Simulation summary

Calculations on tetragonal ZrCoAs$_{2}$ (zirconium cobalt arsenide) in P4/nmm, No. 129 with r²SCAN yield a number of 4d electrons per zirconium atom in filled states of 3.1, an occupied Zr 4d band centre relative to E$_{F}$ of -3.11 eV, a number of 3d electrons per cobalt atom in filled states of 7.9, an occupied Co 3d band centre relative to E$_{F}$ of -2.02 eV, a number of 4s electrons per arsenic atom in filled states of 1.6 and an occupied As 4s band centre relative to E$_{F}$ of -11.95 eV. Calculations on triclinic KNa$_{5}$Be$_{8}$O$_{11}$ (potassium sodium beryllium oxide) in P$\bar{1}$, No. 2 with r²SCAN yield a number of 3p electrons per potassium atom in filled states of 5.9, a centre of gravity of the occupied K 3p states with respect to the top of the valence band of -11.95 eV, a number of 2p electrons per oxygen atom in filled states of 5.1 and a centre of gravity of the occupied O 2p states with respect to the top of the valence band of -1.93 eV. Calculations on cubic Rb$_{2}$NiBr$_{6}$ (rubidium nickel bromide) in Fm$\bar{3}$m, No. 225 with r2SCAN+U+rVV10 yield a number of 4p electrons per rubidium atom in filled states of 6.0, an occupied Rb 4p band centre relative to E$_{F}$ of -9.20 eV, a number of 3d electrons per nickel atom in filled states of 8.4, an occupied Ni 3d band centre relative to E$_{F}$ of -3.49 eV, a number of 4p electrons per bromine atom in filled states of 5.4 and an occupied Br 4p band centre relative to E$_{F}$ of -1.64 eV. With r2SCAN+rVV10, we obtain for monoclinic Rb$_{2}$U$_{2}$ZrSe$_{6}$ (rubidium uranium zirconium selenide) in C2/m, No. 12 a number of 4p electrons per selenium atom in filled states of 4.6 and an occupied Se 4p band centre relative to E$_{F}$ of -3.46 eV.